When the (010) surface of ZnOsO4 (Cmmm) is calculated with RPBE, the *H$_2$O adsorption energy ΔE from RPBE is -0.38 eV.